Simulation summary

Compound & Space group & System & Theory & Remark & Result \\
\hline
a-InGaZnO$_{4}$ (low density, 5.53 g/cc) & - & O atom (bonded to 2 In and 2 Zn; 3.74 Å from the defect) at an O vacancy holding two H (charge +2; as one H on metal and a hydroxyl; the missing O was bonded to 4 In; nearest metals In at 2.3 Å, In at 2.3 Å, In at 2.3 Å, In at 2.6 Å and Ga at 3.6 Å) & HSE06 on r²SCAN geometries & such values missed their lab check; a learned potential made the glass & NQCC C_Q for ¹⁷O 1.11 MHz \\
α-quartz SiO$_{2}$ & P3$_{2}$21, trigonal & Be$_{Si}$ & r2SCAN meta-GGA & - & Bader charge on Be for defect charge state q = -2 1.78 e \\